SevenNet-0 (machine-learned potential) predicts that cubic PbCo3C [Pm-3m, No. 221] has a longitudinal sound velocity v_l (polycrystalline) of 4.270 km s⁻¹, an aggregate shear-wave velocity V_S of 1.791 km s⁻¹ and a Debye temperature Θ_D from the average sound velocity of 264.2 K.